Ba4ZrSnO8 in Cmmm | PBEsol (remark: doubtful: the cell and its end members may not have kept one structure) | excess enthalpy over a mechanical mixture of I4/mmm Ba<sub>2</sub>ZrO<sub>4</sub> and I4/mmm Ba<sub>2</sub>SnO<sub>4</sub> -8.682 meV atom⁻¹